Relaxed structures from a DFT study of an ordered monolayer of the amine C18H39N (R-NH2 → RNH2*, R = octadecyl) on bare Rh(111)

They can include metastable forms, forms that only their symmetry keeps from distorting, and reference structures, such as a clean host or a free molecule. Many lattices were held, and may come from another functional. Learned potentials proposed many of the starting structures, and made any amorphous part.

A slab (18 C, 39 H, 1 N and 12 Rh atoms), relaxed in rev-vdW-DF2 with the first 6 atoms held:
70
Lattice="0 4.6394 0 -4.0178 -2.3197 0 0 0 48" pbc="T T F"
Rh -1.339 -0.773 1
Rh -2.679 1.546 1
Rh 0 1.546 1
Rh -2.679 -1.547 3.187
Rh -1.339 0.773 3.187
Rh 0 3.093 3.187
Rh -2.682 0.003 5.36
Rh -4.015 2.312 5.36
Rh -1.348 2.312 5.373
Rh -4.014 -0.778 7.515
Rh -1.341 -0.774 7.515
Rh -2.66 1.555 7.623
H -3.055 0.388 9.849
N -2.933 1.409 9.761
H -3.87 1.836 9.829
H -1.036 1.463 10.64
H -1.886 3.015 10.596
C -2.025 1.935 10.792
C -2.567 1.68 12.198
H -2.723 0.589 12.327
H -3.574 2.137 12.276
H -1.535 3.291 13.223
H -0.685 1.74 13.276
C -1.691 2.2 13.337
C -2.307 1.909 14.706
H -2.473 0.817 14.802
H -3.315 2.368 14.754
H -1.322 3.489 15.818
H -0.47 1.94 15.858
C -1.48 2.395 15.895
C -2.14 2.065 17.234
H -2.299 0.97 17.299
H -3.153 2.514 17.259
H -0.34 2.085 18.442
H -1.203 3.628 18.41
C -1.355 2.531 18.459
H -2.198 1.071 19.814
C -2.048 2.169 19.772
H -3.066 2.61 19.781
H -0.274 2.186 21.017
C -1.293 2.623 21.022
H -1.15 3.721 20.989
H -2.148 1.141 22.347
C -2.004 2.24 22.319
H -3.024 2.675 22.321
H -0.243 2.25 23.58
C -1.264 2.683 23.581
H -1.123 3.782 23.56
H -2.122 1.188 24.89
C -1.981 2.287 24.871
H -3.001 2.72 24.871
H -0.225 2.293 26.14
C -1.246 2.726 26.138
H -1.106 3.825 26.119
H -2.109 1.229 27.441
C -1.968 2.328 27.425
H -2.989 2.76 27.421
H -0.217 2.331 28.697
C -1.237 2.764 28.694
H -1.096 3.864 28.677
H -2.103 1.267 29.996
C -1.96 2.366 29.98
H -2.981 2.8 29.978
H -0.207 2.371 31.244
C -1.227 2.801 31.249
H -1.088 3.899 31.228
C -1.954 2.397 32.531
H -2.075 1.302 32.591
H -2.962 2.843 32.573
H -1.406 2.723 33.429

A slab (18 C, 39 H, 1 N and 12 Rh atoms), relaxed in rev-vdW-DF2 with the first 6 atoms held:
70
Lattice="0 4.6394 0 -4.0178 -2.3197 0 0 0 48" pbc="T T F"
Rh -1.339 -0.773 1
Rh -2.679 1.546 1
Rh 0 1.546 1
Rh -2.679 -1.547 3.187
Rh -1.339 0.773 3.187
Rh 0 3.093 3.187
Rh -2.671 0.002 5.361
Rh -0.004 0.001 5.361
Rh -1.337 2.331 5.373
Rh -4.011 -0.773 7.515
Rh -2.678 1.548 7.516
Rh -1.338 3.846 7.623
N -1.328 -0.486 9.764
H -0.495 0.12 9.831
H -2.156 0.123 9.852
H -2.206 2.472 10.647
H -0.436 2.466 10.618
C -1.316 3.111 10.803
C -1.29 3.723 12.203
H -2.168 -0.249 12.313
H -0.402 4.381 12.285
H -2.168 2.064 13.295
H -0.399 2.053 13.267
C -1.278 2.721 13.357
C -1.253 3.427 14.714
H -2.132 -0.54 14.786
H -0.367 4.091 14.758
H -2.125 1.83 15.894
H -0.357 1.822 15.863
C -1.238 2.493 15.922
C -1.21 3.254 17.248
H -2.089 -0.712 17.3
H -0.323 3.919 17.267
H -0.309 1.684 18.44
H -2.077 1.69 18.471
C -1.19 2.355 18.484
H -2.046 -0.82 19.827
C -1.165 3.147 19.791
H -0.28 3.814 19.797
H -2.031 1.607 21.047
H -0.263 1.607 21.02
C -1.146 2.276 21.046
C -1.127 3.097 22.335
H -0.246 3.771 22.326
H -2.013 -0.876 22.356
H -1.982 1.581 23.625
H -0.215 1.588 23.594
C -1.101 2.254 23.609
H -1.965 -0.87 24.891
C -1.082 3.099 24.883
H -0.199 3.769 24.865
H -1.947 1.602 26.186
H -0.179 1.606 26.166
C -1.065 2.273 26.169
H -1.938 -0.843 27.436
C -1.053 3.128 27.435
H -0.171 3.8 27.417
H -1.922 1.639 28.743
H -0.155 1.638 28.724
C -1.038 2.308 28.725
H -1.91 -0.808 29.994
C -1.024 3.165 29.99
H -0.144 3.838 29.969
H -1.878 1.667 31.293
H -0.115 1.682 31.271
C -1.002 2.343 31.279
C -0.993 3.204 32.542
H -1.89 -0.795 32.592
H -0.113 3.867 32.565
H -0.971 2.587 33.453

A slab (18 C, 39 H, 1 N and 12 Rh atoms), relaxed in rev-vdW-DF2 with the first 6 atoms held:
70
Lattice="0 4.6394 0 -4.0178 -2.3197 0 0 0 48" pbc="T T F"
Rh -1.339 -0.773 1
Rh -2.679 1.546 1
Rh 0 1.546 1
Rh -2.679 -1.547 3.187
Rh -1.339 0.773 3.187
Rh 0 3.093 3.187
Rh -2.672 -0.009 5.364
Rh -1.338 2.321 5.359
Rh -0.007 4.63 5.366
Rh -4.01 -0.778 7.515
Rh -2.686 1.544 7.512
Rh -1.336 -0.758 7.623
H -2.201 2.965 9.808
N -1.367 3.572 9.76
H -0.54 2.964 9.861
H -2.262 0.638 10.567
H -0.497 0.598 10.685
C -1.405 -0.023 10.795
H -2.425 -1.258 12.234
C -1.513 -0.629 12.193
H -0.663 3.314 12.346
H -2.408 1.064 13.218
C -1.549 0.377 13.344
H -0.643 1.015 13.318
H -2.541 -0.976 14.706
C -1.643 -0.325 14.699
H -0.779 3.627 14.808
H -2.563 1.29 15.818
C -1.692 0.61 15.907
H -0.797 1.264 15.909
H -2.661 -0.813 17.217
C -1.77 -0.153 17.23
H -0.897 3.807 17.309
H -2.702 1.416 18.398
C -1.825 0.742 18.468
H -0.936 1.405 18.485
H -2.781 -0.717 19.746
C -1.893 -0.054 19.771
H -1.017 3.908 19.83
C -1.946 0.81 21.031
H -2.828 1.48 20.985
H -1.062 1.478 21.059
H -2.881 -0.689 22.281
C -1.999 -0.018 22.315
H -1.116 3.953 22.355
C -2.052 0.824 23.589
H -2.935 1.493 23.553
H -1.17 1.494 23.625
H -2.987 -0.682 24.834
H -1.222 -0.685 24.9
C -2.103 -0.014 24.867
C -2.147 0.826 26.143
H -3.032 1.492 26.113
H -1.267 1.498 26.17
H -3.068 -0.68 27.397
H -1.303 -0.682 27.446
C -2.185 -0.012 27.421
C -2.219 0.828 28.697
H -3.104 1.494 28.674
H -1.338 1.501 28.716
H -3.127 -0.679 29.96
H -1.361 -0.673 30
C -2.246 -0.007 29.976
C -2.278 0.839 31.25
H -3.164 1.501 31.222
H -1.401 1.514 31.259
C -2.299 0.002 32.529
H -3.183 -0.657 32.559
H -1.405 -0.641 32.597
H -2.324 0.637 33.428

A slab (36 C, 78 H, 2 N and 28 Rh atoms), relaxed in rev-vdW-DF2 with the first 14 atoms held:
144
Lattice="-6.6964 -6.9591 0 4.0178 -2.3197 0 0 0 48" pbc="T T F"
Rh -2.678 -7.732 1
Rh -4.018 -5.413 1
Rh -1.339 -5.413 1
Rh -2.679 -3.093 1
Rh 0 -3.093 1
Rh 2.679 -3.093 1
Rh 1.339 -0.773 1
Rh -5.357 -6.186 3.187
Rh -2.678 -6.186 3.187
Rh 0 -6.186 3.187
Rh -1.339 -3.866 3.187
Rh 1.339 -3.866 3.187
Rh 0 -1.546 3.187
Rh 2.679 -1.546 3.187
Rh -1.339 -6.961 5.331
Rh -4.019 -6.965 5.356
Rh -2.672 -4.63 5.355
Rh 0.01 -4.639 5.376
Rh -1.34 -2.323 5.369
Rh 1.343 -2.31 5.377
Rh 0.006 -0.006 5.372
Rh -2.664 -7.72 7.509
Rh -4.019 -5.405 7.498
Rh -1.346 -5.427 7.509
Rh -0.003 -3.089 7.527
Rh 2.677 -3.095 7.528
Rh -2.698 -3.091 7.638
Rh 1.341 -0.78 7.641
H -4.357 -6.715 9.67
N -5.097 -7.429 9.781
H -1.933 -4.065 9.816
N -2.594 -3.274 9.793
H -0.557 -6.289 9.955
H -5.944 -6.943 10.098
H -2.091 -2.437 10.109
H 2.433 -2.365 10.131
C 0.228 -5.882 10.624
C 2.014 -1.529 10.729
H 0.098 -2.478 10.916
H -0.147 -4.925 11.026
H -3.09 -5.483 11.283
H -3.876 -8.101 11.386
C 0.85 -2.006 11.582
C -3.489 -4.555 11.743
H -1.498 -7.611 11.953
H 0.358 -1.129 12.049
H 1.704 -3.895 12.24
H -2.682 -4.161 12.391
C -4.709 -4.894 12.602
C 1.282 -2.973 12.686
H -1.095 -6.288 13.056
H -0.691 -3.776 13.061
H -3.987 -6.831 13.246
H 2.108 -2.515 13.266
C 0.145 -3.335 13.64
C -4.383 -5.903 13.704
H -6.39 -6.664 14
H -0.258 -2.408 14.092
H -3.557 -5.502 14.325
H 0.953 -5.234 14.302
C -5.563 -6.25 14.612
C 0.554 -4.303 14.75
H -1.942 -7.643 15.072
H -1.437 -5.066 15.116
H 1.879 -1.222 15.249
H 1.391 -3.864 15.329
C -5.192 -7.247 15.711
C -0.593 -4.647 15.701
H -0.498 -1.028 16.084
H -0.979 -3.717 16.163
H -4.343 -6.839 16.296
H -3.839 -4.249 16.334
C 0.355 -0.62 16.664
C -0.203 -5.637 16.797
H -2.695 -8.966 17.132
H -2.2 -6.387 17.164
H 1.116 -2.551 17.286
H 0.644 -5.223 17.38
C -1.351 -5.977 17.748
C 0.748 -1.617 17.756
H -1.728 -5.046 18.216
H -1.249 -2.354 18.153
H 1.606 -1.21 18.327
H -4.606 -5.586 18.371
C -0.388 -1.95 18.723
C -0.96 -6.973 18.839
H -2.958 -7.716 19.225
H -0.753 -1.018 19.198
H 0.376 -3.883 19.334
H -0.107 -6.565 19.417
C -2.102 -7.306 19.799
C 0.012 -2.95 19.809
H -1.981 -3.69 20.212
H -2.473 -6.373 20.267
H -5.355 -6.914 20.424
H 0.874 -2.546 20.377
C -1.12 -3.284 20.78
C -5.723 -5.98 20.891
H -1.485 -2.351 21.252
H 2.995 -2.078 21.292
H -0.355 -5.215 21.399
H -4.866 -5.57 21.461
C -2.841 -8.628 21.86
C -0.72 -4.28 21.869
H -3.207 -7.694 22.328
H -2.715 -5.017 22.268
H 0.14 -3.873 22.438
H 0.62 -1.27 22.484
C -1.857 -4.607 22.838
C 0.24 -0.341 22.951
H -2.225 -3.67 23.3
H 2.274 -3.431 23.344
H -5.605 -6.883 23.525
H -1.088 -6.529 23.48
C -1.466 -5.594 23.938
C 3.122 -3.003 23.915
H -3.455 -6.355 24.308
H 2.736 -2.072 24.373
H -0.618 -5.177 24.517
H -0.083 -2.585 24.555
C -2.617 -5.922 24.89
C -0.482 -1.66 25.015
H -3.009 -4.984 25.327
H 1.561 -4.774 25.402
H -1.8 -7.807 25.579
H 0.358 -1.223 25.59
C -2.235 -6.886 26.014
C -1.614 -2.02 25.977
H -4.207 -7.714 26.299
H 2.008 -3.417 26.443
H -1.432 -6.432 26.628
H -0.785 -3.916 26.596
C -3.411 -7.258 26.918
C -1.189 -3.002 27.069
H -3.849 -6.337 27.345
H -3.166 -3.833 27.472
H -2.603 -9.152 27.647
H -0.352 -2.563 27.644
C -3.03 -8.216 28.046
C -2.325 -3.375 28.02
H 1.302 -4.806 28.543
H -3.902 -8.481 28.664
H -2.275 -7.765 28.711
H -1.994 -4.095 28.785

A slab (36 C, 78 H, 2 N and 28 Rh atoms), relaxed in rev-vdW-DF2 with the first 14 atoms held:
144
Lattice="-6.6964 -6.9591 0 4.0178 -2.3197 0 0 0 48" pbc="T T F"
Rh -2.678 -7.732 1
Rh -4.018 -5.413 1
Rh -1.339 -5.413 1
Rh -2.679 -3.093 1
Rh 0 -3.093 1
Rh 2.679 -3.093 1
Rh 1.339 -0.773 1
Rh -5.357 -6.186 3.187
Rh -2.678 -6.186 3.187
Rh 0 -6.186 3.187
Rh -1.339 -3.866 3.187
Rh 1.339 -3.866 3.187
Rh 0 -1.546 3.187
Rh 2.679 -1.546 3.187
Rh 0.004 -4.64 5.336
Rh -1.332 -6.965 5.372
Rh -4.012 -6.949 5.373
Rh -2.678 -4.643 5.357
Rh -1.333 -2.31 5.36
Rh 1.349 -2.32 5.371
Rh 0 -0.002 5.365
Rh -5.355 -7.73 7.517
Rh -2.68 -7.729 7.521
Rh -1.329 -5.402 7.517
Rh -2.687 -3.089 7.501
Rh -0.003 -3.114 7.513
Rh -4.027 -5.409 7.645
Rh 2.671 -3.103 7.625
N -3.764 -5.178 9.795
H -2.738 -5.046 9.778
N 2.796 -3.083 9.783
H -0.466 -2.706 9.901
H 3.659 -2.531 9.894
H -0.174 -6.583 9.993
H 2.004 -2.513 10.103
H -3.972 -7.192 10.275
H -2.13 -2.524 10.449
C -1.134 -2.05 10.499
C -4.146 -6.219 10.769
H -5.235 -6.137 10.943
H -2.278 -6.152 11.837
H 0.257 -3.923 11.906
C -0.626 -1.949 11.931
H 0.34 -1.405 11.94
C -3.361 -6.14 12.08
H -3.56 -8.254 12.468
H -1.396 -3.882 12.524
C -0.433 -3.336 12.545
H -3.555 -5.172 12.585
H 2.695 -3.675 12.554
C -3.672 -7.303 13.025
H -4.734 -7.256 13.339
H -1.715 -7.37 13.946
H 1.042 -5.247 13.94
C 0.1 -3.298 13.975
H 1.049 -2.729 14
C -2.776 -7.349 14.266
H -0.624 -5.258 14.53
C 0.323 -4.686 14.57
H -0.607 -2.736 14.616
H 3.74 -2.525 14.569
H -2.9 -6.415 14.85
C -3.05 -8.555 15.167
H 2.595 -1.565 15.516
H -5.085 -6.348 16.029
C 0.831 -4.647 16.01
H -2.248 -4.278 15.997
H 1.778 -4.074 16.052
C -2.119 -8.645 16.378
H -3.92 -4.282 16.571
H 0.11 -4.083 16.635
C -2.972 -3.711 16.616
H 0.387 -1.506 16.65
H -2.216 -7.723 16.986
C 0.297 -0.587 17.262
H 3.267 -2.882 17.619
H -4.409 -7.661 18.105
H -1.536 -5.614 18.064
C -2.476 -3.664 18.06
H -1.529 -3.092 18.104
C -5.457 -7.646 18.462
H -3.212 -5.617 18.628
H 0.818 -5.417 18.677
C -2.264 -5.045 18.676
H 1.078 -2.832 18.718
H -5.553 -6.731 19.079
C 0.988 -1.916 19.337
H -0.057 -1.9 19.703
H -0.837 -6.939 20.135
C -1.777 -4.99 20.123
H -0.833 -4.415 20.171
H 2.985 -2.029 20.165
C 1.939 -2.019 20.53
H -2.512 -6.94 20.702
C -1.564 -6.368 20.746
H -2.507 -4.423 20.733
H 1.782 -4.165 20.776
H 1.844 -1.107 21.152
C 1.696 -3.253 21.4
H 0.654 -3.239 21.774
C -1.074 -6.31 22.192
H -4.147 -5.937 22.202
H -0.129 -5.734 22.237
H -0.319 -1.051 22.213
C 2.656 -3.36 22.585
H -1.805 -8.263 22.765
H -1.802 -5.743 22.804
C -4.877 -5.369 22.814
H -1.515 -3.187 22.833
H 2.568 -2.449 23.209
C -1.602 -2.274 23.455
H 1.374 -4.58 23.83
H -3.448 -7.265 24.27
C -4.391 -5.317 24.262
H -3.447 -4.743 24.314
H 0.401 -2.392 24.268
C -0.642 -2.374 24.641
H -5.13 -7.271 24.814
H -1.105 -7.072 24.873
C -4.183 -6.701 24.878
H -0.791 -4.518 24.912
H -0.727 -1.457 25.257
C -0.884 -3.599 25.524
H -1.928 -3.584 25.892
H -2.777 -8.611 26.332
C -3.714 -6.665 26.332
H 1.115 -3.691 26.346
H -2.765 -6.1 26.401
C 0.07 -3.684 26.715
H 2.227 -1.664 26.838
C -3.523 -8.058 26.934
H -4.447 -6.101 26.942
H -0.034 -5.824 26.992
H -0.026 -2.765 27.327
C -0.155 -4.909 27.602
H -1.202 -4.915 27.957
C -3.089 -8.032 28.398
H -2.139 -7.486 28.523
H -2.171 -2.619 28.471
H -2.946 -9.049 28.798
C 0.794 -4.954 28.799
H -3.844 -7.529 29.025
H -3.373 -3.543 29.404
H 0.639 -4.084 29.458

A slab (36 C, 78 H, 2 N and 28 Rh atoms), relaxed in rev-vdW-DF2 with the first 14 atoms held:
144
Lattice="-6.6964 -6.9591 0 4.0178 -2.3197 0 0 0 48" pbc="T T F"
Rh -2.678 -7.732 1
Rh -4.018 -5.413 1
Rh -1.339 -5.413 1
Rh -2.679 -3.093 1
Rh 0 -3.093 1
Rh 2.679 -3.093 1
Rh 1.339 -0.773 1
Rh -5.357 -6.186 3.187
Rh -2.678 -6.186 3.187
Rh 0 -6.186 3.187
Rh -1.339 -3.866 3.187
Rh 1.339 -3.866 3.187
Rh 0 -1.546 3.187
Rh 2.679 -1.546 3.187
Rh -1.337 -2.325 5.338
Rh -4.019 -6.966 5.363
Rh -1.337 -6.957 5.358
Rh -2.677 -4.646 5.369
Rh -0.004 -4.647 5.37
Rh 1.343 -2.316 5.366
Rh 0.012 -0.007 5.374
Rh -2.679 -7.733 7.512
Rh -4.019 -5.417 7.518
Rh -2.668 -3.081 7.524
Rh -0.004 -3.086 7.519
Rh 2.675 -3.112 7.513
Rh -1.332 -5.397 7.611
Rh 1.324 -0.768 7.65
H -1.487 -6.617 9.786
N -1.427 -5.587 9.751
H 2.077 -1.845 9.791
N 1.57 -0.946 9.802
H -4.442 -7.171 10.029
H -2.355 -5.211 9.978
H 0.558 -4.966 10.053
H -0.38 -1.529 10.282
C -0.369 -5.073 10.65
C 0.456 -0.992 10.772
H -6.58 -6.914 10.95
H -0.663 -4.057 10.969
H -3.849 -4.675 11.442
C -0.136 -6.003 11.837
H 1.241 -2.696 11.817
C 0.848 -1.693 12.075
H -2.218 -6.521 12.176
H 0.728 -5.632 12.421
H -1.193 -2.251 12.51
H 1.684 -1.152 12.562
C -1.335 -6.198 12.764
C -0.315 -1.852 13.058
H -1.613 -5.23 13.225
H -4.797 -5.874 13.375
H -0.624 -0.861 13.444
H 0.331 -3.768 13.818
C -1.061 -7.233 13.852
H -3.122 -7.786 14.214
C 0.009 -2.79 14.224
H -4.192 -4.601 14.44
H -2.045 -3.35 14.612
C -2.236 -7.465 14.798
H 0.881 -2.4 14.786
C -1.16 -3.01 15.187
H -2.52 -6.507 15.275
H -5.673 -7.141 15.396
H -1.453 -2.046 15.646
H -0.562 -4.992 15.816
C -1.932 -8.502 15.876
C -0.856 -4.032 16.284
H 2.712 -2.097 16.281
H -5.054 -5.863 16.446
H -2.912 -4.597 16.668
C -3.087 -8.733 16.846
H 0.03 -3.699 16.862
C -2.021 -4.275 17.245
H -3.365 -7.774 17.326
H 0.206 -1.442 17.443
H -2.307 -3.32 17.727
H -1.421 -6.27 17.839
C -0.087 -0.488 17.923
C -1.713 -5.316 18.322
H 1.885 -3.389 18.315
H -5.894 -7.115 18.495
H -3.763 -5.897 18.709
H -0.825 -4.992 18.9
C 2.775 -3.059 18.888
C -2.875 -5.568 19.284
H 2.482 -2.107 19.371
H -0.624 -2.728 19.477
H -3.167 -4.615 19.766
H -2.259 -7.558 19.881
C -0.919 -1.777 19.961
H 1.054 -4.682 20.349
C -2.558 -6.606 20.362
H -0.03 -1.445 20.534
H -4.607 -7.193 20.746
H -1.673 -6.274 20.941
C 1.943 -4.352 20.924
C -3.72 -6.864 21.323
H 1.649 -3.401 21.408
H -1.456 -4.022 21.515
H -4.015 -5.913 21.807
H -3.106 -8.855 21.913
C -1.753 -3.071 21.998
C -3.401 -7.903 22.397
H 0.219 -5.981 22.38
H -0.867 -2.738 22.574
H 1.25 -1.536 22.791
H -2.512 -7.574 22.972
C -2.914 -3.326 22.957
C -4.557 -8.16 23.363
H 0.805 -4.692 23.434
H -2.295 -5.311 23.563
H -4.853 -7.209 23.845
C -2.594 -4.357 24.039
H 2.764 -3.188 23.958
H -4.642 -4.942 24.421
C 2.468 -2.236 24.439
H -1.71 -4.02 24.614
H 0.427 -2.831 24.846
H -3.339 -8.859 25.008
C -3.757 -4.607 24.999
C 1.317 -2.491 25.412
H -0.037 -5.971 25.472
H -3.136 -6.589 25.611
H 1.021 -1.537 25.888
H 1.933 -4.476 26.02
C -3.441 -5.635 26.084
H -5.479 -6.245 26.453
C 1.65 -3.517 26.494
H -2.561 -5.296 26.665
H -0.391 -4.087 26.918
C -4.608 -5.891 27.037
H 2.547 -3.183 27.053
H -0.905 -7.255 27.495
C 0.504 -3.754 27.478
H -3.955 -7.865 27.703
H 0.224 -2.792 27.947
C -4.275 -6.901 28.134
H -2.894 -3.427 28.12
C 0.843 -4.776 28.562
H -5.142 -7.095 28.786
H -3.453 -6.535 28.771
H -0.008 -4.947 29.24
H 1.694 -4.434 29.175

A slab (18 C, 39 H, 1 N and 16 Rh atoms), relaxed in rev-vdW-DF2 with the first 8 atoms held:
74
Lattice="-2.6785 -4.6394 0 4.0178 -2.3197 0 0 0 48" pbc="T T F"
Rh 1.339 -5.413 1
Rh 0 -3.093 1
Rh 2.679 -3.093 1
Rh 1.339 -0.773 1
Rh -1.339 -3.866 3.187
Rh 1.339 -3.866 3.187
Rh 0 -1.547 3.187
Rh 2.679 -1.547 3.187
Rh 1.348 -2.321 5.339
Rh -2.668 -4.635 5.369
Rh 0.017 -4.646 5.376
Rh -1.333 -2.323 5.367
Rh 0.023 -3.088 7.506
Rh 2.684 -3.089 7.519
Rh 1.344 -0.789 7.516
Rh 1.333 -5.413 7.636
N 1.672 -5.401 9.778
H -1.459 -2.553 9.752
H -2.119 -4.06 9.993
H 1.652 -1.319 10.291
H 0.363 -3.89 10.384
C 0.758 -4.837 10.792
C -0.36 -5.8 11.166
H 2.757 -2.157 11.38
H 1.336 -4.586 11.706
H -0.272 -1.815 12.05
H -1.589 -4.33 12.194
C -1.135 -5.319 12.395
C 0.461 -1.65 12.866
H 0.918 -2.639 13.062
H -0.424 -5.147 13.228
H 1.976 -4.697 13.878
H 3.263 -2.516 13.919
C -0.262 -1.167 14.125
C 2.725 -4.477 14.665
H -0.797 -3.123 14.882
H 0.488 -0.957 14.914
H 0.22 -5.177 15.659
H 1.517 -3.01 15.705
C 2.005 -3.981 15.92
C 0.965 -4.966 16.453
H 1.453 -5.936 16.669
H 2.752 -3.77 16.712
H 1.128 -1.016 17.432
H -0.24 -3.496 17.492
C 0.242 -4.471 17.705
C -0.806 -5.453 18.229
H 2.355 -1.788 18.441
H 0.985 -4.268 18.502
H -0.647 -1.498 19.212
H -2.006 -3.984 19.275
C -1.528 -4.961 19.483
C 0.101 -1.301 20.007
H 0.58 -2.278 20.214
H -0.783 -4.763 20.28
H 1.596 -4.294 21.005
H 2.927 -2.151 21.061
C 3.404 -3.13 21.266
C 2.353 -4.107 21.793
H -1.189 -2.768 21.988
H 0.136 -0.617 22.058
H -0.165 -4.767 22.823
H 1.182 -2.638 22.87
C 1.656 -3.62 23.063
C 0.608 -4.595 23.599
H 1.08 -5.581 23.774
H 2.417 -3.436 23.847
H -0.531 -3.133 24.713
H 0.779 -0.639 24.661
C -0.063 -4.12 24.888
C -1.11 -5.103 25.412
H 2.023 -1.441 25.643
H 0.711 -3.955 25.66
H -1.595 -4.733 26.328

A slab (18 C, 39 H, 1 N and 16 Rh atoms), relaxed in rev-vdW-DF2 with the first 8 atoms held:
74
Lattice="2.6785 4.6394 0 -5.3571 0 0 0 0 48" pbc="T T F"
Rh -2.679 1.546 1
Rh 0 1.546 1
Rh -1.339 3.866 1
Rh 1.339 3.866 1
Rh -4.018 0.773 3.187
Rh -1.339 0.773 3.187
Rh -2.679 3.093 3.187
Rh 0 3.093 3.187
Rh -5.355 0.001 5.377
Rh -2.68 0.001 5.37
Rh -1.342 2.329 5.372
Rh 1.337 2.321 5.351
Rh -2.681 1.548 7.515
Rh 0.003 1.552 7.523
Rh 1.338 3.864 7.523
Rh -1.339 3.859 7.643
H -4.513 0.329 9.849
N -1.354 4.063 9.784
H -2.758 2.531 10.047
H -0.368 4.222 10.031
H -0.338 1.752 10.309
C -1.99 3.043 10.657
C -0.956 2.055 11.181
H -1.473 1.142 11.533
H -2.498 3.547 11.503
H 0.479 3.5 11.942
H -3.772 1.255 12.094
C -0.087 2.619 12.306
C 0.899 1.607 12.888
H -0.74 2.996 13.117
H 0.342 0.71 13.228
H -3.094 3.065 13.726
H -1.971 0.807 13.875
C -3.649 2.165 14.059
C -2.666 1.162 14.66
H 1.014 2.517 14.846
H -3.221 0.264 14.997
H -1.309 2.627 15.496
H -0.192 0.366 15.651
C -1.865 1.728 15.832
C -0.884 0.726 16.438
H -2.561 2.083 16.617
H 1.238 4.47 16.78
H 0.479 2.193 17.26
H -1.086 4.571 17.427
C -0.078 1.298 17.604
C -4.453 0.298 18.213
H -0.771 1.66 18.388
H -2.33 4.046 18.565
H -3.085 1.769 19.02
H 0.707 4.147 19.204
C -3.642 0.877 19.372
C 0.019 4.52 19.988
H -4.331 1.246 20.155
H -0.539 3.632 20.346
H -1.294 1.358 20.785
H -2.851 3.744 20.982
C -1.849 0.467 21.143
C 1.814 4.114 21.763
H -2.538 0.839 21.925
H 1.259 3.223 22.118
H 0.495 0.955 22.564
H -1.053 3.35 22.78
C -0.06 0.064 22.921
C -1.759 3.714 23.551
H -0.754 0.437 23.698
H -2.314 2.82 23.897
H -3.098 0.556 24.378
H 0.72 2.931 24.61
C -0.974 4.302 24.724
C -0.003 3.304 25.353
H -4.363 0.026 25.49
H -0.542 2.43 25.756
H 0.567 3.755 26.181

A slab (18 C, 39 H, 1 N and 16 Rh atoms), relaxed in rev-vdW-DF2 with the first 8 atoms held:
74
Lattice="2.6785 4.6394 0 -5.3571 0 0 0 0 48" pbc="T T F"
Rh -2.679 1.546 1
Rh 0 1.546 1
Rh -1.339 3.866 1
Rh 1.339 3.866 1
Rh -4.018 0.773 3.187
Rh -1.339 0.773 3.187
Rh -2.679 3.093 3.187
Rh 0 3.093 3.187
Rh -2.674 0.002 5.376
Rh 0.002 0.003 5.369
Rh -1.34 2.321 5.352
Rh 1.341 2.332 5.373
Rh -2.678 1.552 7.524
Rh -0.001 1.551 7.513
Rh -1.339 3.862 7.523
Rh 1.333 3.857 7.644
H -1.334 0.523 9.771
N 1.423 4.133 9.772
H -2.964 3.901 10.022
H -0.511 3.459 10.207
H -4.397 1.469 10.353
C 0.465 3.534 10.727
C 0.91 2.164 11.216
H -3.415 2.237 11.617
H 0.341 4.211 11.594
H -1.047 1.54 11.904
H -2.208 4.177 12.163
C -0.022 1.647 12.313
C -4.94 0.324 12.94
H -0.1 2.41 13.112
H -3.908 0.432 13.328
H 1.142 4.413 13.694
H -2.711 2.394 13.921
C 2.179 4.503 14.074
C -2.757 3.176 14.704
H -0.534 0.647 14.856
H -1.726 3.269 15.098
H 0.638 2.623 15.428
H -3.22 0.608 15.684
C -3.689 2.717 15.825
C -3.271 1.393 16.463
H 1.619 3.501 16.605
H -2.241 1.488 16.862
H 0.121 0.85 17.187
H -1.079 3.461 17.434
C -4.205 0.936 17.584
C -1.117 4.245 18.216
H -4.248 1.717 18.367
H -0.085 4.329 18.609
H -3.084 3.715 18.949
H -1.618 1.678 19.196
C -2.05 3.796 19.341
C -1.648 2.464 19.975
H -2.086 4.579 20.122
H -0.613 2.543 20.364
H -3.616 1.959 20.719
H 0.497 4.543 20.957
C -2.58 2.027 21.105
C -2.19 0.69 21.736
H -2.601 2.81 21.887
H -1.15 0.752 22.113
H -4.156 0.213 22.504
H -0.076 2.777 22.738
C -3.115 0.268 22.878
C -0.056 3.57 23.511
H -3.117 1.054 23.657
H 0.992 3.618 23.866
H -2.009 3.121 24.323
H -0.595 1.02 24.562
C -0.961 3.169 24.676
C -0.567 1.834 25.306
H -0.937 3.965 25.444
H 0.459 1.875 25.708
H -1.24 1.557 26.132
